## c-boron nitride, C on the N site next to S on the N site, charge +1, spin 1/2, about Cs symmetry, nucleus: S with 4 B at 1.79 to 1.81 Å, part of the defect, 2.5 Å from the atom with the most spin
hybrid DFT (HSE06) results
remark: the isotropic part lacks core polarization
isotropic ³³S hyperfine coupling a: 29.5 MHz
axial ³³S hyperfine coupling b (A∥ = a + 2b): 12.7 MHz

## monoclinic HfO2 (P21/c), Ba on Hf's site next to S on O's site, charge +1, spin 1/2, on the O site with 3 Hf at a mean 2.08 Å, about C1 symmetry, nucleus: S with 2 O at 1.66 to 2.02 Å, 3 Hf at 2.48 to 3.21 Å and 1 Ba at 2.84 Å, part of the defect and with the most spin
PBEsol on HSE06 geometries results
remark: this charge is never the stable one; the isotropic part lacks core polarization
isotropic ³³S hyperfine coupling a: 185 MHz
axial ³³S hyperfine coupling b (A∥ = a + 2b): 46.4 MHz

## AlN (aluminum nitride), S on the N site next to Zr on the Al site, charge 0, spin 1, about C3v symmetry, nucleus: S with 3 Al at 2.19 Å and 1 Zr at 2.43 Å, part of the defect, 2.43 Å from the atom with the most spin
hybrid DFT (HSE06) results
remark: the isotropic part lacks core polarization
isotropic ³³S hyperfine coupling a: -11.2 MHz
axial ³³S hyperfine coupling b (A∥ = a + 2b): -0.58 MHz